monoclinic Ga₂O₃(100)/tetragonal Ga₂Te₅(121) junction
functional: r²SCAN+rVV10 with HSE06 band edges
hole barrier from Ga₂O₃ into Ga₂Te₅: -2.95 eV
electron barrier from Ga₂Te₅ into Ga₂O₃: -0.275 eV

orthorhombic PtSi(011)/cubic InP(110) stack
functional: r²SCAN+rVV10 with HSE06 band edges
remark: this method failed a lab check: a barrier's change between two metals on one substrate
Schottky barrier to the conduction band: 0.447 eV
Schottky barrier to the valence band: 0.935 eV